FeO8V3Zn2 (R-3m, No. 166)
functional: r²SCAN+U
shortest Zn–O bond length: 1.96 Å
shortest V–O bond length: 2.01 Å
shortest Fe–O bond length: 2.03 Å